{"formula": "Sr2HfTcO6", "sg": "Fm-3m", "xc": "r2SCAN + SOC", "orbital moment μ_L of Tc for spins parallel to the c axis [μ_B]": -0.046, "orbital moment μ_L of O for spins parallel to the c axis [μ_B]": 0.003, "technetium orbital moment m_orb for S ∥ a [μ_B]": -0.045, "oxygen orbital moment m_orb for S ∥ a [μ_B]": 0.002}
{"formula": "Ni2RhCu6", "sg": "P-6m2", "xc": "r2SCAN + SOC", "orbital moment μ_L of Rh for spins parallel to the c axis [μ_B]": -0.002, "rhodium orbital moment m_orb for S ∥ a [μ_B]": 0.042}
{"formula": "Mn2FeIr", "sg": "I-4m2", "xc": "r2SCAN + SOC", "orbital moment μ_L of Ir for spins parallel to the c axis [μ_B]": 0.024, "iridium orbital moment m_orb for S ∥ a [μ_B]": 0.056}
{"formula": "Y3Co4Ga4", "sg": "I-43m", "xc": "r2SCAN + SOC", "Y orbital moment for magnetization along [101] [μ_B]": 0.006, "Y orbital moment for magnetization along [1 0 −1] [μ_B]": -0.004}